DFT results

Formula & Symmetry & System & Functional & Remark & Result \\
\hline
monoclinic HfO$_{2}$ & P2$_{1}$/c & complex of a Sc-on-Hf substitution and a N-on-O substitution, charge -1, spin 1/2, on the O site with 4 Hf at a mean 2.20 Å, about C1 symmetry, nucleus: O with 4 Hf at 2.12 to 2.29 Å, 2.61 Å from the atom with the most spin & r2SCAN on HSE06 geometries & this charge is never the stable one; the sign means little, as η is near 1 & ¹⁷O nuclear quadrupole coupling e²Qq/h -0.72 MHz \\
ordered Hf$_{0.5}$Zr$_{0.5}$O$_{2}$ & Pc & W-on-Hf substitution, polar orthorhombic phase, Hf and Zr in alternate (001) planes, charge 0, spin 1, about C1 symmetry, nucleus: O with 1 Hf at 2.05 Å, 1 W at 2.12 Å and 1 Zr at 2.13 Å, 2.12 Å from the atom with the most spin & r2SCAN on HSE06 geometries & - & ¹⁷O nuclear quadrupole coupling e²Qq/h 2.28 MHz; Voronoi atomic spin population ρ 0.059 electrons \\
rutile TiO$_{2}$ & P4$_{2}$/mnm & Rh-on-Ti substitution, charge +2, spin 3/2, about C2 symmetry, nucleus: O with 3 Ti at 1.94 to 1.99 Å, 3.44 Å from the atom with the most spin, mean of 2 alike & DD-PBE0 on HSE06 geometries & the ground state is unsure; the sign means little, as η is near 1 & ¹⁷O nuclear quadrupole coupling e²Qq/h -1.27 MHz \\
bixbyite In$_{2}$O$_{3}$ & - & complex of an In vacancy and a Mo-on-In substitution, charge +1, spin 1/2, on the In site with 6 O at a mean 2.18 Å and the In site with 6 O at a mean 2.19 Å, about C1 symmetry, nucleus: O with 4 In at 2.16 to 2.22 Å, 2.66 Å from the atom with the most spin & PBEsol on HSE06 geometries & this charge is never the stable one; the sign means little, as η is near 1 & ¹⁷O nuclear quadrupole coupling e²Qq/h -1.42 MHz \\
monoclinic ZrO$_{2}$ & P2$_{1}$/c & Ba-on-Zr substitution, charge -1, spin 1/2, about C1 symmetry, nucleus: O with 1 O at 2.05 Å and 4 Zr at 2.14 to 2.74 Å, with the most spin & r2SCAN on HSE06 geometries & this charge is never the stable one & ¹⁷O nuclear quadrupole coupling e²Qq/h -7.06 MHz; Voronoi atomic spin population ρ 0.499 electrons \\
β-Ga2O3 & C2/m & Be on Ga's site next to interstitial H, charge +1, spin 1/2, on the Ga site with 4 O at a mean 1.84 Å, about C1 symmetry, nucleus: O with 1 Be at 1.73 Å and 2 Ga at 1.93 to 2.11 Å, with the most spin & r2SCAN on HSE06 geometries & - & ¹⁷O nuclear quadrupole coupling e²Qq/h -7.90 MHz; Voronoi atomic spin population ρ 0.645 electrons \\
HfSiO4 & I41/amd & B on Si's site next to F on O's site, charge -1, spin 1/2, about Cs symmetry, nucleus: O with 1 Si at 1.65 Å and 2 Hf at 2.10 to 2.11 Å, 2.66 Å from the atom with the most spin & r2SCAN on HSE06 geometries & this charge is never the stable one & ¹⁷O nuclear quadrupole coupling e²Qq/h -2.32 MHz; Voronoi atomic spin population ρ 0.055 electrons \\
rutile GeO$_{2}$ & P4$_{2}$/mnm & Ga-on-Ge substitution, charge 0, spin 1/2, about Cs symmetry, nucleus: O with 2 Ge at 1.84 to 1.86 Å and 1 Ga at 1.95 Å, 2.75 Å from the atom with the most spin, mean of 2 alike & r2SCAN on HSE06 geometries & - & ¹⁷O nuclear quadrupole coupling e²Qq/h 6.74 MHz; Voronoi atomic spin population ρ 0.030 electrons \\